DFT results

Zn3CdAs8 (P-3m1) by DFT-PBEsol => highest Gamma-point phonon wavenumber of the calculated cell 201.5 cm-1, enthalpy of mixing ΔH_mix from the P-3m1 end members CdAs2 and ZnAs2 9.627 meV/atom
Ba2H2BrCl3 (Pm) by DFT (r2SCAN) => highest Gamma-point phonon wavenumber of the calculated cell 4393 cm-1, enthalpy of mixing ΔH_mix from the P2/m end members BaHBr2 and BaHCl2 7.182 meV/atom
CsMgAuSe2 (Cmme) by DFT-PBEsol => highest Gamma-point phonon wavenumber of the calculated cell 327.1 cm-1
Mg2Zn2Se3Te (Cm) by DFT (r2SCAN) => highest Gamma-point phonon wavenumber of the calculated cell 309.1 cm-1, enthalpy of mixing ΔH_mix from the Cm end members Zn4Se3Te and Mg4Se3Te 38.42 meV/atom